Computed values

PET-OMat-S (machine-learned potential) run on AgLiPbSe2 (P2/c, No. 13) finished: enthalpy of formation = -0.56 eV per atom
DFT-PBEsol run on CdSSnTe (P1, No. 1) finished: enthalpy of formation = -0.35 eV per atom
PET-OMat-S (machine-learned potential) run on AgCa2Ni4Sb3 (P-4m2, No. 115) finished: enthalpy of formation = -0.44 eV per atom
DFT (LDA) run on NaAu3VTe4 (P-43m) (remark: doubtful: it includes the strain energy of another functional's geometry) finished: enthalpy of formation = -0.15 eV per atom
DFT-PBEsol run on Mg3Ru2Ti3 (P-62m, No. 189) finished: enthalpy of formation = -0.17 eV per atom
PET-MAD-S 1.6 (machine-learned potential) run on Mo3Ta3W2 (Imm2, No. 44) finished: enthalpy of formation = -0.07 eV per atom
DFT-PBEsol run on AlBa3FO4 (I4/mcm, No. 140) finished: enthalpy of formation = -3.05 eV per atom
SCAN+rVV10 run on Ba2CdH6 (I4/mmm, No. 139) finished: enthalpy of formation = -0.45 eV per atom
DFT (LDA) run on B2Ni5 (Cmmm, No. 65), spins ferromagnetic (remark: doubtful: it includes the strain energy of another functional's geometry) finished: enthalpy of formation = -0.14 eV per atom
N12 run on BiCu2Sn (P3m1, No. 156) (remark: doubtful: it includes the strain energy of another functional's geometry) finished: enthalpy of formation = 0.01 eV per atom
DFT-r2SCAN run on Au2In3PdPt6 (P3m1, No. 156) (remark: doubtful: it includes the strain energy of another functional's geometry) finished: enthalpy of formation = -0.26 eV per atom
PET-OMat-S (machine-learned potential) run on ordered Ga0.4Al0.6P0.2As0.8 (Imm2, No. 44) finished: enthalpy of formation = -0.44 eV per atom
MACE-MPA-0+D3(BJ) (machine-learned potential) run on Ag3NbO4 (I-42m, No. 121) finished: enthalpy of formation = -1.14 eV per atom
DFT-r2SCAN run on As4C2ClFLa2 (Pm, No. 6) finished: enthalpy of formation = -0.80 eV per atom
vdW-DF3-opt1 run on ordered Zr0.25Ti0.75Si0.75Ge0.25 (Pm, No. 6) (remark: doubtful: it includes the strain energy of another functional's geometry) finished: enthalpy of formation = -0.77 eV per atom
DFT-PBEsol run on Ag5Sc (C2/m, No. 12) finished: enthalpy of formation = -0.13 eV per atom